Ta4Ni3Os3Rh2 (space group Pm), (011)-oriented surface, spin-restricted; r2SCAN meta-GGA; γ_surf 2.77 J m-2